crystal & symmetry & method & states at the Fermi level [per eV per atom] \\
\hline
In2 Sr1 Y2 & P4/mbm & r2SCAN & 0.75 \\
Ni6 P4 Si2 Sr3 & Immm & r2SCAN & 0.56 \\
Ge7 Ti10 & P3̄1m & r2SCAN & 0.52 \\
CaLaRhAu & Amm2 & r2SCAN & 0.53 \\